DFT results

| Compound | Case | Functional | Remark | ETS − EIS [eV] | Activation energy for the reverse reaction, Ea,r [eV] | ΔE_rxn [eV] |
|---|---|---|---|---|---|---|
| undercoordinated Si atom with three O neighbours near the interface in model 3 of SiO2 on Si(001) | 3.6 Å into the amorphous SiO2 from interface 2, total charge 0, reaction: Si-H + H2O → Si-OH + H2 | r2SCAN+rVV10 | one path at one site in one model; not checked against measurements | 1.50 | 2.19 | -0.68 |